Within r2SCAN, Sr2Rh4H13 (space group F-43m) is found to have a magnetic moment of 0.0 Bohr magnetons per atom.

monoclinic Cl$_{4}$ITl (space group #15) was studied in r2SCAN, where its magnetic moment equals 0.0 Bohr magnetons per atom.

Within r2SCAN, SiO2 (space group I4132) is found to have a magnetic moment of 0.0 Bohr magnetons per atom.

Within r²SCANh, orthorhombic InO$_{4}$Sb (space group #18) is found to have a magnetic moment of 0.0 Bohr magnetons per atom.